[r2SCAN] SnS-type GeS monolayer, at +1% biaxial strain, in a form with the cell's two metals shifted opposite ways, on the polar form's lattice (remark: not checked against measurements): energy measured from that of the polar phase = 245.31 meV per 4-atom cell
[r2SCAN+rVV10] SnS-type GeSe monolayer, at +4% biaxial strain, in a form with the polar displacement turned along the zigzag axis, on the polar form's lattice (remark: not checked against measurements): energy measured from that of the polar phase = 660.46 meV per 4-atom cell